compound & symmetry & theory & result \\
\hline
Be1 N1 Na1 & P4/nmm, no. 129 & DFT (r2SCAN) & magnetic moment per atom 0.00 Bohr magnetons per atom \\
B1 Be4 N1 O4 & Cmc21, no. 36 & DFT (PBE) & magnetic moment per atom 0.00 Bohr magnetons per atom \\
B2 Si1 Ta2 & P4/mbm, no. 127 & DFT (PBE) & magnetic moment per atom 0.00 Bohr magnetons per atom \\
Li4 Sr1 & I4/mmm, no. 139 & DFT (r2SCAN) & volume 28.9 Å³ per atom \\
cubic BiMn7O12 & - & DFT (r2SCAN) & maximum local magnetic moment 3.40 μ_B; saturation magnetization 1.58 T; modulus of the electron spin polarization P(EF) 100 %; FM stabilisation energy against the most favourable competing order 6 meV per magnetic atom \\
Br4 Fe1 Li2 & Cmmm, no. 65 & r2SCAN+U & calculated band-gap energy 3.34 eV \\
Au1 Ba1 Sb2 Zn1 & I-4m2, no. 119 & r2SCAN+rVV10 & theoretical density 7.95 g/cm³; energy above the convex hull of competing phases 123 meV/atom; crystal binding energy relative to isolated atoms 3.22 eV atom⁻¹; DOS at EF 0.38 per eV per atom \\
Ho2PoS2 & Immm & r2SCAN+rVV10 & volume 30.1 Å³ per atom \\